Computed values

| Formula | System | Method | Remark | Reactive adsorption energy relative to the gas-phase molecule (negative = exothermic) [eV] |
|---|---|---|---|---|
| HfBr4 adsorbed on dehydrated a-SiO2 with strained, exposed Si sites and a free OH density of 1.4 nm⁻² | coverage 0.69 per nm², reacted: split into HfBr3 (on O and Si) and Br (on Si), 1 Br-Hf bond opened | r2SCAN+rVV10 | this method missed its lab check; one small patch, and a learned potential made the glass; the surface is metastable, as it has a lower form; other products may be lower | -3.59 |
| F2 adsorbed on Mo(110)-(2×1)-O with 0.5 ML O in threefold hollows | coverage 0.89 per nm², reacted: split into 2 × F (on Mo), 1 F-F bond opened | r2SCAN+rVV10 | not checked against measurements | -8.21 |